FeB-type ZrGe by HSEsol -> density of states within about 0.2 eV of the Fermi level 0.182 states/eV per atom
BaMgAuAg [R3m] by PET-MAD-S 1.6 (machine-learned potential) -> shear modulus (Hill average) 18.91 GPa, Young's modulus (Hill average) 49.23 GPa, elastic constant C11 75.80 GPa, elastic constant C12 33.42 GPa, elastic constant C13 24.68 GPa, elastic constant C33 60.14 GPa
TiTcCoSn [F-43m], (110) surface, 8.7 Å film by AM05 -> density of states within about 0.2 eV of the Fermi level 0.828 states/eV per atom
SnSb2Te4 [R-3m], Al substituting for Sn, 1 in 4 by PET-OMat-S (machine-learned potential) (remark: doubtful: it includes the strain energy of another functional's geometry) -> substitution energy 0.24 eV
Hf$_2$VSe$_3$Te$_3$ [Cm] by r²SCAN+D3(BJ) -> density of states within about 0.2 eV of the Fermi level 0.314 states/eV per atom, spin polarisation near the Fermi level 44.76 %, largest spin moment on one atom 1.743 μB
Ca$_3$Y [P4/nmm], (001)-oriented surface, 21.5 Å film by r²SCAN -> calculated band gap 0.00 eV
In4S3Se3 [C2], (100) surface, 9.8 Å film by HSE06 -> calculated smallest direct gap 1.581 eV
SrNi2Ge [P63/mmc], Ag substituting for Ni, 1 in 16 by r²SCAN -> substitution energy 0.74 eV
CsCl-type NpAs [Pm-3m], (110) surface, 9.7 Å film by MS-PBEl -> net magnetic moment 2.03 μB per atom
La$_2$Ni$_2$Ga [C2/c], (100)-oriented surface, 13.6 Å film by r²SCAN+rVV10 -> work function 2.44 eV
Pb$_2$CdTe$_3$ [Immm], (001)-oriented surface, 13.2 Å film by r²SCAN+rVV10 -> electron affinity 3.92 eV
In$_6$NPSb$_4$ [Pmm2] by PBEsol -> density of states within about 0.4 eV of the Fermi level 0.132 states/eV per atom
Cd$_5$S$_2$Se$_3$ [R3m], (11$\bar{2}$0)-oriented surface, 4.2 Å film by PET-MAD-S 1.6+D3(BJ) (machine-learned potential) -> surface energy 0.44 J/m²
CaTaGe [P4/nmm], (101) surface, 7.2 Å film by AM05 -> work function 1.74 eV
Ta$_2$Mo$_5$ [R$\bar{3}$m], neutral molybdenum vacancy defect (next to 10 Mo and 4 Ta), 28-atom cell by r²SCAN -> largest shift of a host atom 0.067 Å
TaNb$_5$C$_3$ [R3] by r²SCAN+SOC -> density of states within about 0.4 eV of the Fermi level 0.366 states/eV per atom